Calculations on an ordered monolayer of the sulfonic acid C12H26O3S (R-SO3H → RSO3* + H*, R = dodecyl, H* on a surface anion) on bare anatase TiO2(101) (2.58 molecules per nm², 1 per cell) with rev-vdW-DF2 (remark: not checked against measurements) yield an energy of reaction per attached molecule starting from the unfunctionalised substrate and the gas (negative if downhill) of -2.75 eV and a SAM formation energy per area vs the unfunctionalized surface and gas-phase precursor (favorable when negative) of -7.1 eV/nm².
With r²SCAN+rVV10 on rev-vdW-DF2 geometries, we obtain for an ordered monolayer of the thiol C10H5F17S (R-SH → RS* + H*, R = 1H,1H,2H,2H-perfluorodecyl, H* on a surface anion) on clean monoclinic WO3(001) (coverage 3.69 molecules nm⁻², 2 per surface cell) (remark: not checked against measurements; protons moved, so the layer isn't quite the equation's product) an energy of reaction per attached molecule starting from the unfunctionalised substrate and the gas (negative if downhill) of -1.82 eV.
With optB88-vdW on rev-vdW-DF2 geometries, we obtain for an ordered monolayer of the silanetriol C11H27NO3Si (O-H* + R-Si(OH)3 → O-Si(OH)2R* + H2O, R = 11-aminoundecyl) on OH-terminated α-cristobalite SiO2(101) (single silanols, 4.9 nm⁻²) (coverage 2.45 molecules nm⁻², 1 per surface cell) (remark: not checked against measurements; the silanes aren't cross-linked) an energy of reaction per attached molecule starting from the unfunctionalised substrate and the gas (negative if downhill) of -2.13 eV.
With BEEF-vdW on rev-vdW-DF2 geometries, we obtain for an ordered monolayer of the thiol C4H10S (R-SH → RS* + ½ H2, R = butyl) on pristine Cu(100) (coverage 5.26 molecules nm⁻², 2 per surface cell) (remark: not checked against measurements; without the metal adatoms that real thiolates bind) an energy of reaction per attached molecule starting from the unfunctionalised substrate and the gas (negative if downhill) of -1.17 eV.
Calculations on an ordered monolayer of the thiol C12H23F3S (R-SH → RS* + ½ H2, R = 12,12,12-trifluorododecyl) on pristine Ru(0001) (coverage 3.97 molecules nm⁻², 1 per surface cell) with rev-vdW-DF2 (remark: not checked against measurements) yield an energy of reaction per attached molecule starting from the unfunctionalised substrate and the gas (negative if downhill) of -3.10 eV, a SAM formation energy per area vs the unfunctionalized surface and gas-phase precursor (favorable when negative) of -12.3 eV/nm² and a bare-substrate work function of 5.34 eV.
Calculations on an ordered monolayer of the alkyne C10H18 (R-C≡CH → RCC* + ½ H2, R = octyl) on pristine (100) face of TiN (coverage 3.2 molecules nm⁻², 2 per surface cell) with r²SCAN+rVV10 on rev-vdW-DF2 geometries (remark: not checked against measurements) yield an energy of reaction per attached molecule starting from the unfunctionalised substrate and the gas (negative if downhill) of -1.07 eV and a bare-substrate work function of 2.79 eV.
Calculations on an ordered monolayer of the carboxylic acid C13H23F3O2 (R-COOH → RCOO* + H*, R = 12,12,12-trifluorododecyl, H* on a surface anion) on pristine (111) face of Cu2O (coverage 3.23 molecules nm⁻², 1 per surface cell) with BEEF-vdW on rev-vdW-DF2 geometries (remark: not checked against measurements; a non-stoichiometric surface may be more stable; protons moved, so the layer isn't quite the equation's product; includes a rearrangement of the surface) yield an energy of reaction per attached molecule starting from the unfunctionalised substrate and the gas (negative if downhill) of -2.17 eV.
With optB88-vdW on rev-vdW-DF2 geometries, we obtain for an ordered monolayer of the thiol C12H10S (R-SH → RS* + H*, R = biphenyl-4-yl, H* on a surface anion) on bare monoclinic HfO2(001) (3.79 molecules per nm², 2 per cell) (remark: not checked against measurements) an energy of reaction per attached molecule starting from the unfunctionalised substrate and the gas (negative if downhill) of -2.32 eV.
With rev-vdW-DF2, we obtain for an ordered monolayer of the carboxylic acid C3H6O2 (R-COOH → RCOO* + ½ H2, R = ethyl) on pristine Mo(110) (coverage 3.58 molecules nm⁻², 1 per surface cell) (remark: not checked against measurements; a carboxylate has bent over, and binds through its carbon too) an energy of reaction per attached molecule starting from the unfunctionalised substrate and the gas (negative if downhill) of -2.43 eV and a SAM formation energy per area vs the unfunctionalized surface and gas-phase precursor (favorable when negative) of -8.7 eV/nm².
With r²SCAN+rVV10 on rev-vdW-DF2 geometries, we obtain for an ordered monolayer of the aminosilane C10H17NSi (O-H* + R-SiMe2(NMe2) → O-SiMe2R* + HNMe2, R = phenyl) on hydroxylated α-Al2O3(0001) surface with 15.3 bridging OH groups per nm² (coverage 2.04 molecules nm⁻², 2 per surface cell) (remark: not checked against measurements) an energy of reaction per attached molecule starting from the unfunctionalised substrate and the gas (negative if downhill) of -0.76 eV.
Calculations on an ordered monolayer of the thiol C18H38S (R-SH → RS* + H*, R = octadecyl, H* on a surface anion) on clean monoclinic ZrO2(-111) (coverage 2.25 molecules nm⁻², 1 per surface cell) with BEEF-vdW on rev-vdW-DF2 geometries (remark: not checked against measurements) yield an energy of reaction per attached molecule starting from the unfunctionalised substrate and the gas (negative if downhill) of -2.23 eV.
Calculations on an ordered monolayer of the carboxylic acid C19H38O2 (R-COOH → RCOO* + ½ H2, R = octadecyl) on pristine Ta(110) (coverage 4.35 molecules nm⁻², 1 per surface cell) with BEEF-vdW on rev-vdW-DF2 geometries (remark: not checked against measurements; a carboxylate has bent over, and binds through its carbon too) yield an energy of reaction per attached molecule starting from the unfunctionalised substrate and the gas (negative if downhill) of -4.09 eV.
Calculations on an ordered monolayer of the sulfonic acid C8H18O3S (R-SO3H → RSO3* + ½ H2, R = octyl) on bare W(110) (3.54 molecules per nm², 1 per cell) with r²SCAN+rVV10 on rev-vdW-DF2 geometries (remark: not checked against measurements) yield an energy of reaction per attached molecule starting from the unfunctionalised substrate and the gas (negative if downhill) of -3.15 eV and a bare-substrate work function of 5.02 eV.
With BEEF-vdW on rev-vdW-DF2 geometries, we obtain for an ordered monolayer of the alkyne C14H26 (R-C≡CH → RCC* + ½ H2, R = dodecyl) on pristine Co(0001) (coverage 4.76 molecules nm⁻², 1 per surface cell) (remark: not checked against measurements) an energy of reaction per attached molecule starting from the unfunctionalised substrate and the gas (negative if downhill) of -2.09 eV and a bare-substrate work function of 5.13 eV.
Calculations on an ordered monolayer of the thiol C18H38S (R-SH → RS* + ½ H2, R = octadecyl) on pristine Rh(111) (coverage 5.36 molecules nm⁻², 1 per surface cell) with r²SCAN+rVV10 on rev-vdW-DF2 geometries (remark: not checked against measurements) yield an energy of reaction per attached molecule starting from the unfunctionalised substrate and the gas (negative if downhill) of -3.39 eV and a bare-substrate work function of 5.25 eV.